Simulation summary

Nb2AuC (R-3m) was studied in r2SCAN, where its phonon-limited basal-plane resistivity at 300 K equals 25.71 μΩ-cm, its ρc (phonon-limited, 300 K) equals 40.85 μΩ-cm, its total EPC strength λ equals 0.689 and its conduction-electron mean free path at 300 K equals 4.243 nm. Within r2SCAN, Ag3In (P63/mmc) is found to have a phonon-limited basal-plane resistivity at 300 K of 6.855 μΩ-cm, a ρc (phonon-limited, 300 K) of 5.473 μΩ-cm, a total EPC strength λ of 0.338 and a conduction-electron mean free path at 300 K of 16.39 nm.